Computed values

| Formula | Space group | Theory | Formation energy [eV per atom] |
|---|---|---|---|
| Au3AsS3 | No. 161 | DFT (r2SCAN) | -0.12 |
| Co5Al2SiB2 | No. 127 | DFT (r2SCAN) | -0.42 |
| HfMoAl | Amm2 | DFT (r2SCAN) | -0.35 |
| Ba4ZnTiTa2O12 | No. 123 | DFT (r2SCAN) | -3.17 |